BaTiO3 in Amm2, +2.25% shear strain between [001] and [010] by rigid-ion Morse (force field) (remark: doubtful) => total energy per atom referenced to zero strain 0.981 meV atom⁻¹, shearing stress 1.093 GPa
Zr2MoAu in Fm-3m, on the lattice of Ti2MoAu by LDA => lowest zone-center optical phonon frequency (negative if imaginary) 183.3 1/cm
KRb2Nb3O9 in P3m1, #156 by HSE => calculated band-gap energy 3.88 eV
Ba2SrSc in Pmmm by r²SCAN => E_f 0.32 eV atom⁻¹
CdPb5S2Se4 in P1, #1 by MACE-MPA-0 (machine-learned potential) => lowest zone-center optical phonon frequency (negative if imaginary) 30.25 1/cm
SrGa4O7 in C2/c, #15 by r²SCAN+D4 => calculated band-gap energy 3.25 eV
delafossite PdCoO2 in R-3m, #166, (10-10) biaxial strain, ε = +1.6% by GGA-PBEsol => mean density of states in a window of roughly ±0.2 eV centred on E_F 0.194 states/eV per atom, mean carrier speed at the Fermi energy 4.500 10⁵ m/s, total energy per atom referenced to zero strain 7.298 meV atom⁻¹, avg. in-plane stress (+ = tension) 7.157 GPa
KB2TaO6 in R-3, #148 by r²SCAN (remark: doubtful) => reciprocal of the direction-averaged inverse hole effective mass 3.853 m_e